Computed values

According to DFT-r2SCAN, monoclinic H$_{6}$Li$_{2}$O$_{6}$Pt (P2$_{1}$/c) has an electron density-of-states effective mass of 4.5 m_0, an effective conduction band density of states (300 K) of 2.4e+20 cm⁻³, a ΔE to next CB of 0.00 eV, an effective hole mass of 16 m_0, a hole DOS mass m$_{dh}$ of 19 m_0 and an effective density of states in the valence band at 300 K of 2.1e+21 cm⁻³.